First-principles data

Within PET-OMAD-S (machine-learned potential), Ge4TeSe3 (R3m) (at 2 GPa) is found to have a minimum optical phonon frequency ω_min at the Γ point (imaginary modes negative) of 54.24 cm-1. Within optB88-vdW, trigonal hafnium ditelluride (P3̄m1, trigonal) (-4.5% uniaxial strain along [1-100]) is found to have a minimum optical phonon frequency ω_min at the Γ point (imaginary modes negative) of 77.36 cm-1.